We ran transition-state theory on PBEsol with r2SCAN+rVV10's prefactor on the isolated Al adatom on Ir(111) at an A step (square microfacet) (remark: the same calculation in r2SCAN+rVV10 missed its lab check on barriers) and found that its k_terrace per path for hopping (T = 25 °C) is 4.4e+08 s⁻¹, its k_terrace per path for hopping (T = 100 °C) is 2.8e+09 s⁻¹, its k_terrace per path for hopping (T = 250 °C) is 2.4e+10 s⁻¹ and its k_terrace per path for hopping (T = 400 °C) is 7.6e+10 s⁻¹.